Simulation summary

Q: What does SevenNet-0 (machine-learned potential) give for TiW₃ (P2/m)?
A: The formation energy is -0.21 eV/atom.

Task: estimate the r²SCAN result for Co₇Rh (Fmmm).
Answer: magnetic moment 1.74 μB/atom

Task: estimate the GGA-PBEsol result for CdGa₄MgO₈ (F4̄3m) (-1% biaxial strain in the (001) plane) (remark: doubtful).
Answer: hole mass (harmonic mean over directions) 1.059 m_e

Task: estimate the mBJ result for As₂Ga₃P (Cmc2₁) (on the lattice of Al3PAs2).
Answer: hole mass (harmonic mean over directions) 0.260 m_e